hybrid DFT (HSE06) predicts that interstitial C near SiO2 on the (0001) and (000-1) faces of 4H-SiC (0.7 Å into the 4H-SiC from interface 2, the C face, (000-1), of 4H-SiC against SiO2, bonded to 1 C + 3 Si at charge +2, bonded to 1 C + 1 H + 2 Si at charge -2) (remark: one site in one model; shallow levels aren't counted; the defect moves or rebonds away from this site; its depth differs with its charge) has a favored charge state with the Fermi energy at the 4H-SiC VBM of 2 e and a defect charge state with the Fermi level at the conduction band edge of 4H-SiC of -1 e.